First-principles data

Task: estimate the HSE06 on r2SCAN geometries result for an O atom (bonded to 1 In, 1 Ga and 2 Zn at 1.85 to 2.22 Å) in InGaZnO₄ in the amorphous phase (melt-quench model no. 6, without defects) (remark: such values missed their lab check; a learned potential made the glass).
Answer: ¹⁷O NMR quadrupolar coupling parameter C_Q 2.84 MHz